Simulation summary

In the lab, LiHF2 (R-3m) shows a density of 2.22 g/cm³ and a = 3.003, c = 13.186 Å (CsCl2I type). Within DFT-PBEsol, LiHF2 in R-3m is found to have a crystallographic density Dx of 2.253 g/cc, a mean distance to the closest neighbouring atom of 1.362 Å, a unit-cell edge length a of 2.986 Å, a length of lattice vector c of 13.16 Å and an average distance from the Li site to its 6 nearest neighbors of 2.018 Å.

Within DFT-r2SCAN, mercury magnesium telluride (Hg2MgTe3) in I4/mmm is found to have a crystallographic density Dx of 8.009 g/cc, a mean distance to the closest neighbouring atom of 2.992 Å, a unit-cell edge length a of 4.232 Å, a length of lattice vector c of 18.72 Å and an average distance from the Mg site to its 6 nearest neighbors of 3.003 Å.

Within DFT-r2SCAN, Y2NiCd in P21/m is found to have a crystallographic density Dx of 6.213 g/cc, a mean distance to the closest neighbouring atom of 2.850 Å, a unit-cell edge length a of 6.170 Å, a cell length b of 4.494 Å, a length of lattice vector c of 7.207 Å and a β (conventional cell) of 111.1 °.

Ti8Pt intermetallic in I4/mmm was studied in DFT-r2SCAN, where its crystallographic density Dx equals 6.429 g/cc, its mean distance to the closest neighbouring atom equals 2.759 Å, its unit-cell edge length a equals 9.833 Å, its length of lattice vector c equals 3.088 Å and its average Ti-site bond length (first coordination sphere) equals 2.908 Å.

Within DFT-PBEsol, barium cobalt zinc nitride (Ba2CoZnN2) in Pmmm is found to have a crystallographic density Dx of 6.246 g/cc, a mean distance to the closest neighbouring atom of 2.154 Å, a unit-cell edge length a of 3.552 Å, a cell length b of 3.837 Å, a length of lattice vector c of 8.329 Å and an average distance from the Zn site to its 2 nearest neighbors of 1.918 Å.

Within DFT-r2SCAN, Hg4ZnSe5 in R-3m is found to have a crystallographic density Dx of 9.214 g/cc, a mean distance to the closest neighbouring atom of 2.811 Å, a unit-cell edge length a of 3.994 Å, a length of lattice vector c of 49.41 Å and an average distance from the Hg site to its 6 nearest neighbors of 2.868 Å.

Cu2HgSiSe2Te2 in Aem2 was studied in DFT-r2SCAN, where its crystallographic density Dx equals 6.267 g/cc, its mean distance to the closest neighbouring atom equals 2.460 Å, its unit-cell edge length a equals 8.424 Å, its cell length b equals 8.346 Å and its length of lattice vector c equals 11.59 Å.

Within DFT-r2SCAN, MgYNi4 in F-43m (+1% uniaxial strain along [110]) is found to have a crystallographic density Dx of 6.885 g/cc, a mean distance to the closest neighbouring atom of 2.571 Å, a shortest bond length from Mg to its first coordination sphere of 2.852 Å, a longest center-to-vertex distance in the Mg coordination polyhedron of 3.015 Å and an avg. transverse strain εT of -0.297 %.